Calculated properties

bare W(110) versus amorphous SiO2 with 4.1 OH per nm², initial uptake of (ethylcyclopentadienyl)(pyrrolyl)ruthenium with no inhibitor, precursor at 10 Pa | transition-state theory on r²SCAN+rVV10 (no better than guessing on published processes) (remark: this method missed its lab check on sticking probabilities; first steps on ideal surfaces, not a film's selectivity; one patch of a glass that a learned potential made; the slab has a lower form; this approach missed its lab check on selectivity; uptake on SiO2 is rough; uptake on W(110) may be too high) | orders of magnitude by which uptake on W(110) is faster than on SiO₂ at 250 °C 5.8 | orders of magnitude by which uptake on W(110) is faster than on SiO₂ at 350 °C 4.9